Crystal & Space group & Case & Method & Remark & Result \\
\hline
CHf$_2$Sb & #166 & - & GGA-PBEsol & - & elastic Debye temperature 260.4 K \\
Sc$_3$Se$_2$Si & #71 & - & r²SCAN & - & lattice constant a 3.860 Å; lattice constant b 5.443 Å; lattice constant c 11.71 Å \\
Al$_3$Ga$_8$ & #12 & - & HSE & - & computed band gap 0.00 eV \\
ordered Ge$_{0.875}$Si$_{0.125}$ & #1 & - & r²SCAN & - & lattice constant a 3.988 Å; lattice constant b 6.905 Å; lattice constant c 6.907 Å \\
Hf$_2$Si$_2$W & #127 & - & PET-OMat-S (machine-learned potential) & - & bulk modulus 176 GPa \\
Fe3Co2Pt & P-3m1 & (10-10) surface, 7.0 Å film & r²SCAN & - & density of states within about 0.2 eV of the Fermi level 0.502 states/eV per atom; spin polarisation near the Fermi level -37.56 % \\
Cd$_3$HgSSe$_3$ & #38 & - & MS2 & - & volume 28.0 Å³ per atom \\
(110) CoCu$_3$Sc$_4$ surface & #123 & 8.9 Å thick layer & GGA-PBEsol & - & largest spin moment on one atom 0.000 μB \\
CuSb$_3$Zr$_5$ & #193 & hafnium replacing zirconium (8-fold site), substitution level 1/20 & r²SCAN+SOC & doubtful: it includes the strain energy of another functional's geometry & substitution energy 0.43 eV \\
Al & P31m & In substituting for Al (site 1 of 4), 1 in 54 & LDA & doubtful & density of states within about 0.4 eV of the Fermi level 0.452 states/eV per atom \\
SmNi2B2C & I4/mmm & - & GGA-PBEsol & - & volume 10.8 Å³ per atom \\
(101) PdS surface & #131 & 6.0 Å thick layer & LDA & doubtful: it includes the strain energy of another functional's geometry & surface energy 0.76 J/m² \\
(001) Al$_2$IrSc surface & #63 & 3.5 Å thick layer & HSE & - & work function 3.46 eV \\
(010) Ni$_3$Pt surface & #12 & 3.9 Å thick layer & GGA-PBEsol & - & mean distance to the nearest neighbour 2.391 Å; distance between the film's outermost nuclei 2.619 Å; shortest distance between two atoms 2.310 Å \\
(100) Ge$_2$Si surface & #4 & H-terminated 11.7 Å slab & HLE17 & - & ionization energy 6.33 eV \\
CaN$_4$P$_2$ & #9 & neutral missing nitrogen atom (site 2 of 4), 28-atom host supercell, chemical potentials taken from the elemental phases & r²SCAN & - & formation energy 3.33 eV \\